We ran AM05 on HgMg3S3Se (P3m1) and found that its average volume per atom is 24.4 Å³/atom.
When CGaGeNb (P3m1) is calculated with DFT-PBE, the average volume per atom is 17.5 Å³/atom.
We ran MACE-MPA-0 (machine-learned potential) on Mn4AuZn3 (P4/mmm) and found that its average volume per atom is 14.6 Å³/atom.
When ordered Sc0.6In0.4N (R-3m) is calculated with MACE-MPA-0+D3(BJ) (machine-learned potential), the average volume per atom is 11.7 Å³/atom.
When O8TaV3 (Amm2) (under uniaxial strain of -0.5% in the [010] direction) is calculated with DFT-PBEsol, the average volume per atom is 12.0 Å³/atom.
When Mg2Cd2O3S (P4/mmm) is calculated with MACE-MPA-0 (machine-learned potential), the average volume per atom is 14.0 Å³/atom.
When GaMg3N (Pm-3m) is calculated with SevenNet-0 (machine-learned potential), the average volume per atom is 16.4 Å³/atom.
When Zn3SeTe2 (P3m1) is calculated with Stillinger-Weber (force field), the average volume per atom is 26.5 Å³/atom.